Simulation summary

pair of neutral Ru and Xe atoms in vacuum, zero of energy at infinitely separated atoms, lowest electronic state obtained; scalar-relativistic PBE0 (remark: not checked against measurements); energy relative to the separated atoms at R = 0.35 Å: 8917.6 eV; energy relative to the separated atoms at R = 0.4 Å: 6159.8 eV; energy relative to the separated atoms at R = 0.45 Å: 4452.8 eV; energy relative to the separated atoms at R = 0.5 Å: 3312.3 eV; energy relative to the separated atoms at R = 0.6 Å: 1889.9 eV; energy relative to the separated atoms at R = 0.7 Å: 1094.0 eV
beta-Ga2O3 (C2/m), Cr on Ga's site, on the Ga site with 6 O neighbours at a mean 2.00 Å, net spin 1 μB at charge +2 and 2 μB at charge +1, in a metastable form at charge +2; DFT (r2SCAN) (remark: may be a broken-symmetry spin state; one charge would lose its carrier to a band; the host also self-traps holes; such energies were too low in their lab check); vertical photoionisation energy for hole release from charge state +2: 0.47 eV
bare anatase TiO2(101), ordered monolayer of the phosphonic acid C11H25O4P (R-PO(OH)2 → RPO3H* + H*, R = 11-hydroxyundecyl, H* on a surface anion), 5.17 molecules per nm², 2 per cell; rev-vdW-DF2 (remark: protons moved, so the layer isn't quite the equation's product); n(gauche) for the tail bonds: 0 per cell; average number of bonds anchoring the adsorbate to the surface: 1 per molecule; mean bond length between adsorbate O and surface Ti: 2.06 Å
bare Mo(110) versus amorphous SiO2 with 4.1 OH per nm², initial uptake of MoCl5 after the inhibitor (dimethylamino)trimethylsilane (100 Pa; a layer with a one-molecule gap in each cell wherever it stays), precursor at 10 Pa; transition-state theory on optB88-vdW//r²SCAN+rVV10 (no better than guessing on published processes) (remark: r2SCAN+rVV10 missed its lab check on sticking probabilities; first steps on ideal surfaces, not a film's selectivity; one patch of a glass that a learned potential made; the slab has a lower form; this approach missed its lab check on selectivity; uptake on Mo(110) may be too high); log10 of the Mo(110)/SiO<sub>2</sub> uptake rate ratio at 250 °C: 5.6